Calculated properties

AlW2B2 in Cmmm, #65 was studied in r²SCAN (remark: with spin-orbit coupling), where its formation energy ΔEcp relative to the most competing phases equals 51 meV atom⁻¹.
TlSe-type InGaTe2 in I4/mcm was studied in r²SCAN+rVV10 (remark: with spin-orbit coupling), where its formation energy ΔEcp relative to the most competing phases equals 82 meV atom⁻¹.